Calculated properties

LiBPbO4 [#82]; PET-OMat-S (machine-learned potential) (remark: without LO-TO splitting); top optical phonon: 875 cm⁻¹
L21 ScCu2Al; DFT (PBEsol) (remark: without LO-TO splitting); top optical phonon: 287 cm⁻¹
W2Ta [#164]; r2SCAN meta-GGA (remark: without LO-TO splitting); top optical phonon: 193 cm⁻¹
trigonal magnesium antimonide, [11-20] axis strained by -1.5%, remaining dimensions unchanged; r2SCAN meta-GGA (remark: without LO-TO splitting); top optical phonon: 255 cm⁻¹
B1 zirconium nitride; DFT (PBEsol) (remark: without LO-TO splitting); top optical phonon: 502 cm⁻¹
Al2Cu [#164]; DFT (PBEsol) (remark: without LO-TO splitting); top optical phonon: 348 cm⁻¹
MoSiC2 [R3m]; PET-MAD-S 1.6 (machine-learned potential) (remark: without LO-TO splitting); top optical phonon: 766 cm⁻¹
TaVN [#129]; DFT (PBEsol) (remark: without LO-TO splitting); top optical phonon: 567 cm⁻¹